First-principles data

formula & symmetry & system & method & remark & result \\
\hline
strontium titanium trioxide & Pm-3m, no. 221 & cleavage along the (111) plane, ideal cubic perovskite, cut sharing one atomic plane between the two sides, terminations O and SrO & r²SCAN & in r2SCAN the structure is unstable, or nearly so, even before it's strained; this cut was chosen for its relaxed work, and a flat one may break fewer bonds; on a k-mesh that may miss the band edges & theoretical bandgap at a rigid opening displacement of 0.15 Å 2.20 eV; theoretical bandgap at a rigid opening displacement of 0.3 Å 1.93 eV; theoretical bandgap at a rigid opening displacement of 0.45 Å 1.64 eV; theoretical bandgap at a rigid opening displacement of 0.6 Å 1.38 eV; theoretical bandgap at a rigid opening displacement of 0.8 Å 1.08 eV; theoretical bandgap at a rigid opening displacement of 1.05 Å 0.79 eV \\
InAs & F-43m & in uniaxial strain normal to (100), lateral lattice held & r²SCAN & on a k-mesh that may miss the band edges & theoretical E$_g$ at 15% strain in tension 0.00 eV; theoretical E$_g$ at 18% strain in tension 0.00 eV; theoretical E$_g$ at 21% strain in tension 0.00 eV; theoretical E$_g$ at 24% strain in tension 0.00 eV; theoretical E$_g$ at 27% strain in tension 0.00 eV; theoretical E$_g$ at 30% strain in tension 0.00 eV \\
boron monoarsenide & F-43m, no. 216 & uniaxial tension along [100] superimposed on a constant hydrostatic tensile stress of 2 GPa, other stress components relaxed, stress and strain relative to the hydrostatic state & HSE06 on r²SCAN geometries & on a coarse k-mesh that may miss the band edges & bandgap at the r2SCAN peak stress 0.00 eV \\
aluminium nitride & P6$_3$mc, no. 186 & (10-10) cleavage with Ca replacing Al atoms at the fracture plane, WZ phase, Ca coverage of the plane 1.62 nm⁻² = 1 per 4 primitive surface cells, cell charge q = 0, interlayer distance at the cut 1.79 Å, both surfaces Al–N terminated & r²SCAN & on a k-mesh that may miss the band edges & theoretical band gap at large rigid separation 0.21 eV \\
aluminium antimonide & F-43m, no. 216 & under (111)[11-2] shear, all other stress components relaxed & r²SCAN & on a coarse k-mesh that may miss the band edges & bandgap at the r2SCAN peak stress 0.00 eV \\
GeTe & R3m & polar rhombohedral structure, in tension along [2-1-13], other stresses relaxed & HSE06 on r²SCAN geometries & on a coarse k-mesh that may miss the band edges & bandgap at the r2SCAN peak stress 0.68 eV \\
cadmium(II) telluride & F-43m, no. 216 & tensile loading in the [221] direction, uniaxial stress state & HSE06 on r²SCAN geometries & on a coarse k-mesh that may miss the band edges & bandgap at the r2SCAN peak stress 1.00 eV \\
silicon(IV) oxide & P4$_1$2$_1$2, no. 92 & low-cristobalite structure, pulled along [001], all other stress components zero & r²SCAN & past the first instability in r2SCAN; on a coarse k-mesh that may miss the band edges & bandgap at the r2SCAN peak stress 1.12 eV \\